With DFT (LDA), we obtain for the InGaAlAs3 (11-20) surface in P3m1 (10.4 Å film) an ionization potential of 5.2 eV.